{"compound": "V3Mo", "space_group": "Immm", "method": "r2SCAN+rVV10", "volume [A^3/atom]": 14}
{"compound": "Ti3Fe5RuSi3", "space_group": "Imm2", "method": "GGA-PBEsol", "volume [A^3/atom]": 12}